r²SCAN run on rhombohedral Ti3C (space group R-3m), (10-14) surface plane finished: surface formation energy = 2.30 J/m^2